r²SCAN predicts that WTeO6 (R-3) has a square root of the per-axis mean-square displacement (MSD) of W at 0 K of 0.025 Å, a square root of the per-axis mean-square displacement (MSD) of Te at 0 K of 0.027 Å and a square root of the per-axis mean-square displacement (MSD) of O at 0 K of 0.055 Å.

r²SCAN gives Cu3 Nb1 Se3 Te1 (R3m, rhombohedral) a mean Cu on-site force constant of 75 N/m, a mean Nb on-site force constant of 331 N/m, a mean Te on-site force constant of 138 N/m and a mean Se on-site force constant of 144 N/m.